Simulation summary

crystal  method  log10 of the dark current [A/cm²]
Te–Al complex in the 4 µm Si layer doped at 6×10¹⁴ cm⁻³  drift-diffusion with capture rates from HSE06-corrected PBE levels and PBE couplings  -21.5
Te–Ga complex in a silicon layer with a thickness of 4 µm and a doping concentration of 1×10^15 cm^-3  drift-diffusion with capture rates from HSE06-corrected PBE levels and PBE couplings  -21.9
Si:Te (thickness 3 µm, background doping 6e14 cm⁻³)  drift-diffusion with capture rates from HSE06-corrected PBE levels and PBE couplings  -18.6